Calculated properties

SrLaPd₆Au₄ (space group Immm) / DFT-LDA (remark: doubtful: the average over energy may be far from the value at the Fermi level itself, and can even change the other way) / average DOS within approximately ±0.4 eV of the Fermi level 0.513 states/eV per atom
Zr₃TiSe₂Te₆ (space group P2/m), +2% biaxial strain in the (001) plane, other dimensions held / r2SCAN meta-GGA / average DOS within approximately ±0.4 eV of the Fermi level 0.299 states/eV per atom